{"compound": "amorphous InGaZnO4 (cooled at 270 K/ps)", "system": "O atom (neighbours Zn at 1.92 Å (which has 4 O), Zn at 2.03 Å (4 O), In at 2.09 Å (6 O), In at 2.28 Å (6 O); 1.77 Å from the defect) at an O vacancy (charge +2; the missing O was bonded to 1 In, 1 Ga and 2 Zn; nearest metals Zn at 1.6 Å, In at 2.3 Å, Zn at 2.3 Å, Ga at 2.7 Å and In at 3.4 Å), 1 eV broadening, energy scale calibrated to ZnO's measured peak", "method": "r2SCAN with half a core hole", "remark": "not checked against measurements; a learned potential made the glass", "peak cross-section of the O K-edge absorption (1st of 3 peaks) [Mb]": 1.06, "peak cross-section of the O K-edge absorption (2nd of 3 peaks) [Mb]": 1.04, "peak cross-section of the O K-edge absorption (3rd of 3 peaks) [Mb]": 0.52}